Computed values

the reaction cyclo[CCCCHCH]* → CCHCHCC* on Al-terminated D023-ZrAl3(110) | rev-vdW-DF2 | r‡(C–C), breaking bond 2.38 angstrom | ν‡ (magnitude of the imaginary frequency, fixed slab) 196 cm-1 | net adsorbate charge at the transition state from Bader analysis -3.36 e | zero-point energy contribution to the forward activation barrier -0.07 eV
CH2C(CH2)N(a) → CH2CN(a) + CH2(a), HfN(100), Hf/N termination | rev-vdW-DF2 | r‡(C–C), breaking bond 2.28 angstrom | ν‡ (magnitude of the imaginary frequency, fixed slab) 250 cm-1 | net adsorbate charge at the transition state from Bader analysis -1.70 e | zero-point energy contribution to the forward activation barrier -0.10 eV
CHCHN* dissociation to HCN* and CH* on the mixed Ni/Si termination of NiSi(010) (b < a < c setting) | rev-vdW-DF2 (remark: the barrier may be too low, as DFT didn't follow the whole path) | r‡(C–C), breaking bond 2.11 angstrom | ν‡ (magnitude of the imaginary frequency, fixed slab) 220 cm-1 | net adsorbate charge at the transition state from Bader analysis -2.38 e | zero-point energy contribution to the forward activation barrier -0.09 eV
the reaction CH2C* → CH2* + C* on Co/Si-terminated CoSi2(110) | rev-vdW-DF2 | r‡(C–C), breaking bond 2.04 angstrom | ν‡ (magnitude of the imaginary frequency, fixed slab) 271 cm-1 | net adsorbate charge at the transition state from Bader analysis -2.07 e | zero-point energy contribution to the forward activation barrier -0.07 eV
ring cleavage of surface-bound cyclo[CCCHCHCHCH] to give the open-chain species CCHCHCHCHC* on Ir(100) | rev-vdW-DF2 | r‡(C–C), breaking bond 2.22 angstrom | ν‡ (magnitude of the imaginary frequency, fixed slab) 465 cm-1 | net adsorbate charge at the transition state from Bader analysis -0.50 e | zero-point energy contribution to the forward activation barrier -0.10 eV
scission of surface-bound CCHCHCC into surface-bound CCHCHC and a carbon adatom on the Al/Ru termination of RuAl(110) | rev-vdW-DF2 | r‡(C–C), breaking bond 2.06 angstrom | ν‡ (magnitude of the imaginary frequency, fixed slab) 335 cm-1 | net adsorbate charge at the transition state from Bader analysis -2.34 e | zero-point energy contribution to the forward activation barrier -0.05 eV